Computed values

A nearest-neighbor Hf_Al–Hf_Al pair in corundum (Al2O3) (charge -1, spin 1/2, about Ci symmetry) was studied in DFT-HSE06, where its net spin on all the Al atoms equals 0.04 electrons, its net spin on all the Hf atoms equals 0.63 electrons and its net spin on all the O atoms equals 0.33 electrons.
A nearest-neighbor Be_Al–Sc_Al pair in wurtzite AlN (charge +1, spin 1, about C1 symmetry) was studied in DFT-HSE06, where its net spin on all the Al atoms equals 0.01 electrons, its net spin on all the Be atoms equals 0.01 electrons, its net spin on all the N atoms equals 1.92 electrons and its net spin on all the Sc atoms equals 0.06 electrons.